1. Ba₂Ge (Pnma, no. 62): r²SCAN net magnetization 0.00 μB per atom
2. CuAg₂AsSe₄ (I-4, no. 82): HSE06+D3 net magnetization 0.00 μB per atom
3. Al₃MgSiP₅ (C222, no. 21): r2SCAN+rVV10 net magnetization 0.00 μB per atom
4. Ti2O3F2 (C2): r²SCAN net magnetization 0.00 μB per atom
5. Al₄Cr₂SiB₂ (Cmmm, no. 65): r²SCAN net magnetization 0.00 μB per atom
6. Pd₂HgSe₃ (P-3m1, no. 164): r²SCAN net magnetization 0.00 μB per atom
7. K2HfReO6 (Fm-3m): r2SCAN+rVV10 net magnetization 0.00 μB per atom
8. AlSiAsO5 (C2/m): r²SCAN net magnetization 0.00 μB per atom
9. Ba6Sr4Mg2Ga2OsTa2W3O30 (P3m1): r2SCAN+U net magnetization 0.00 μB per atom
10. CaBeF₄ (calcium tetrafluoroberyllate) (I4₁/a, no. 88): r²SCAN net magnetization 0.00 μB per atom
11. W₃B₄ (Immm, no. 71): r²SCAN net magnetization 0.00 μB per atom
12. Ga₇Co₄Cr₂ (R-3m, no. 166): r²SCAN (remark: the magnetic order is undecided) net magnetization 0.00 μB per atom
13. InAl4N5 (Cmc21): r2SCAN+rVV10 net magnetization 0.00 μB per atom
14. TaAlMg₂N₄ (Pc, no. 7): r²SCAN net magnetization 0.00 μB per atom
15. anatase TiO2 (I41/amd): optB86b-vdW net magnetization 0.00 μB per atom
16. Al₂CoMn (I4/mmm, no. 139): r²SCAN net magnetization 0.00 μB per atom